DFT results

TiMnRh2 (space group #123), neutral Rh-on-Mn antisite (Rh_Mn), periodic cell with 32 atoms | r²SCAN | average outward displacement of the defect's nearest neighbors: 0.001 Å | max. displacement of host atoms: 0.086 Å
LaGe3 (space group #166), neutral Ge monovacancy (V_Ge) (12-fold site), periodic cell with 48 atoms | GGA-PBEsol | average outward displacement of the defect's nearest neighbors: -0.010 Å | max. displacement of host atoms: 0.082 Å
Mg14NbGa (space group #187), neutral Mg monovacancy (V_Mg) (next to 12 Mg), periodic cell with 32 atoms | r²SCAN | average outward displacement of the defect's nearest neighbors: -0.034 Å | max. displacement of host atoms: 0.087 Å
YPt2Zn (space group #123), neutral Pt-on-Y antisite (Pt_Y), periodic cell with 32 atoms | r²SCAN | average outward displacement of the defect's nearest neighbors: -0.020 Å | max. displacement of host atoms: 0.203 Å
MgPb3S4 (space group #166), neutral Pb monovacancy (V_Pb) (site 1 of 2), periodic cell with 32 atoms | r²SCAN | average outward displacement of the defect's nearest neighbors: 0.089 Å | max. displacement of host atoms: 0.104 Å
Sn3Ge12Si (space group Pm), neutral Ge vacancy (site 3 of 12), 32-atom cell | r²SCAN | average outward displacement of the defect's nearest neighbors: -0.410 Å | max. displacement of host atoms: 0.582 Å
InGa5Al2P8 (space group #6), neutral Al-on-Ga antisite (Al_Ga) (site 1 of 5), periodic cell with 32 atoms | r²SCAN | average outward displacement of the defect's nearest neighbors: 0.001 Å | max. displacement of host atoms: 0.005 Å
Te3Se4 (space group C2/m), neutral Se vacancy (3-fold site), 35-atom cell | r2SCAN+D3(BJ) | average outward displacement of the defect's nearest neighbors: -0.285 Å | max. displacement of host atoms: 1.295 Å
Ga4Al3P4As3 (space group Imm2), neutral As-on-Al antisite (site 1 of 3), 28-atom cell | r²SCAN | average outward displacement of the defect's nearest neighbors: 0.123 Å | max. displacement of host atoms: 0.124 Å
TiPtSTe3 (space group #156), neutral Pt-on-Ti antisite (Pt_Ti), periodic cell with 24 atoms | r2SCAN+D3(BJ) | average outward displacement of the defect's nearest neighbors: -0.059 Å | max. displacement of host atoms: 0.083 Å
Nb2IrRh (space group #123), neutral Nb-on-Ir antisite (Nb_Ir), periodic cell with 32 atoms | r²SCAN | average outward displacement of the defect's nearest neighbors: 0.078 Å | max. displacement of host atoms: 0.250 Å
Ga4TeS3 (space group P3m1), neutral Ga vacancy (site 1 of 4), 32-atom cell | r2SCAN+D3(BJ) | average outward displacement of the defect's nearest neighbors: 0.087 Å | max. displacement of host atoms: 0.691 Å
MnFe4CoNi2 (space group #10), neutral Mn-on-Co antisite (Mn_Co), periodic cell with 32 atoms | GGA-PBEsol (remark: doubtful) | average outward displacement of the defect's nearest neighbors: 0.004 Å | max. displacement of host atoms: 0.021 Å
CaLaZn (space group I4mm), neutral Ca vacancy, 27-atom cell | r²SCAN | average outward displacement of the defect's nearest neighbors: 0.106 Å | max. displacement of host atoms: 0.278 Å
In3Ga3AlAs7 (space group #1), neutral Al-on-Ga antisite (Al_Ga) (site 2 of 3), periodic cell with 28 atoms | HSE | average outward displacement of the defect's nearest neighbors: -0.005 Å | max. displacement of host atoms: 0.006 Å
In2AlP2As (space group #8), neutral Al monovacancy (V_Al) (next to 1 As and 3 P), periodic cell with 36 atoms | r²SCAN | average outward displacement of the defect's nearest neighbors: -0.591 Å | max. displacement of host atoms: 2.271 Å
ZrFe6P4 (space group P-6m2), neutral P vacancy (6-fold site), 33-atom cell | GGA-PBEsol | average outward displacement of the defect's nearest neighbors: -0.019 Å | max. displacement of host atoms: 0.095 Å
ScHf2Zr4Ti (space group P4/mmm), neutral Ti-on-Sc antisite, 32-atom cell | r²SCAN | average outward displacement of the defect's nearest neighbors: -0.055 Å | max. displacement of host atoms: 0.088 Å
Sc5SiS5 (space group #12), neutral Sc monovacancy (V_Sc) (site 3 of 3), periodic cell with 44 atoms | r²SCAN | average outward displacement of the defect's nearest neighbors: 0.040 Å | max. displacement of host atoms: 0.144 Å
Zr3Au2Al (space group I41/amd), neutral Zr-on-Al antisite, 48-atom cell | r²SCAN | average outward displacement of the defect's nearest neighbors: 0.105 Å | max. displacement of host atoms: 0.111 Å
Ba2MnPt3Sn4 (space group #115), neutral Mn-on-Pt antisite (Mn_Pt) (5-fold site), periodic cell with 30 atoms | r²SCAN | average outward displacement of the defect's nearest neighbors: 0.051 Å | max. displacement of host atoms: 0.313 Å
La3Y2Sn3 (space group #193), neutral Sn monovacancy (V_Sn), periodic cell with 32 atoms | r²SCAN | average outward displacement of the defect's nearest neighbors: 0.005 Å | max. displacement of host atoms: 0.254 Å
ScHfPt4In2 (space group #187), neutral In-on-Pt antisite (In_Pt) (next to 1 Hf, 3 In, 4 Pt and 3 Sc), periodic cell with 32 atoms | r²SCAN | average outward displacement of the defect's nearest neighbors: 0.070 Å | max. displacement of host atoms: 0.237 Å
Al5N4P (space group #119), neutral P-on-N antisite (P_N) (site 1 of 2), periodic cell with 50 atoms | r²SCAN | average outward displacement of the defect's nearest neighbors: 0.333 Å | max. displacement of host atoms: 0.455 Å
CdHg2S3 (space group Cm), neutral Hg-on-S antisite (next to 1 Cd and 3 Hg), 30-atom cell | GGA-PBEsol | average outward displacement of the defect's nearest neighbors: 0.277 Å | max. displacement of host atoms: 0.447 Å
TbC3O6H3 (space group R3m), neutral H vacancy, 26-atom cell | GGA-PBEsol | average outward displacement of the defect's nearest neighbors: 0.055 Å | max. displacement of host atoms: 0.100 Å
In7P5Sb2 (space group #1), neutral P-on-Sb antisite (P_Sb) (site 1 of 2), periodic cell with 28 atoms | r²SCAN | average outward displacement of the defect's nearest neighbors: -0.193 Å | max. displacement of host atoms: 0.200 Å
Hf4TiS4Se6 (space group #156), neutral Hf monovacancy (V_Hf) (site 1 of 4), periodic cell with 45 atoms | r2SCAN+D3(BJ) | average outward displacement of the defect's nearest neighbors: 0.426 Å | max. displacement of host atoms: 0.872 Å
Sn6Sb2TeSe3 (space group #2), neutral Sn monovacancy (V_Sn) (next to 3 Sb and 3 Se), periodic cell with 36 atoms | r²SCAN (remark: doubtful: the cells may differ in a second way, such as a distortion that only some of them made, so their differences needn't come from the stated change) | average outward displacement of the defect's nearest neighbors: 0.128 Å | max. displacement of host atoms: 0.438 Å
HfGaAl2 (space group I4/mmm), neutral Hf vacancy, 36-atom cell | r²SCAN | average outward displacement of the defect's nearest neighbors: -0.056 Å | max. displacement of host atoms: 0.206 Å
Ta3TiVC5 (space group #107), neutral Ta monovacancy (v_Ta) (site 3 of 3), periodic cell with 50 atoms | r²SCAN | average outward displacement of the defect's nearest neighbors: 0.027 Å | max. displacement of host atoms: 0.188 Å
ZrPdNiSn (space group #216), neutral Sn monovacancy (V_Sn), periodic cell with 32 atoms | r²SCAN | average outward displacement of the defect's nearest neighbors: -0.468 Å | max. displacement of host atoms: 1.036 Å